La2SnO5 in Pbam / r²SCAN / elastic constant (C11) 201 GPa / elastic constant (C12) 110 GPa / elastic constant (C13) 106 GPa / elastic constant (C22) 263 GPa / elastic constant (C23) 128 GPa / elastic constant (C33) 325 GPa
Ni6Pt2Sb in P-1 / r²SCAN / mean Bader basin volume (Ni) 10.7 Å³ / mean Bader basin volume (Pt) 16.9 Å³ / mean Bader basin volume (Sb) 15.7 Å³
SrPd4P2 in P4_2/mnm / r²SCAN (remark: metallic, and in good metals electrons carry most of the heat) / electronic thermal conductivity by Wiedemann Franz at 300 K 15 W/(m K) / bulk over shear modulus 2.88 / longitudinal sound speed 4.70 km/s / transverse sound speed 2.29 km/s / mean sound speed 2.57 km/s / Debye temperature 299 K / minimum lattice thermal conductivity 0.79 W/(m K)
Li5Cr2V5O12 in P1 / r²SCAN+U / energy of formation -2.39 eV/atom
SrPd3As in P4/nmm / r²SCAN / bulk modulus 99 GPa
Sr2LaNp3N8 in Cm / r²SCAN / magnetisation 0.095 T / spin polarisation at Fermi level 100 %
La7Ru2Ga2 in Imm2 / r²SCAN / energy of formation -0.38 eV/atom
Y2Al3Si4 in Cmce / r²SCAN / colour CIELAB (L*) 84 / colour CIELAB (a*) 0.00 / colour CIELAB (b*) 2 / colour CIELAB (C*) 2